[r²SCAN+U+rVV10] Na3MnBr6 (C2/c): magnetisation = 0.16 T
[r²SCAN shifted to the HSE06 gap] Li6ZnF8 (Fm-3m): refractive index at long wavelengths = 1.40, electronic permittivity = 1.97, refractive index at 589 nm = 1.41, Abbe number = 120, onset of direct absorption at 1 per μm = 9.96 eV, theoretical onset above band gap = 1.28 eV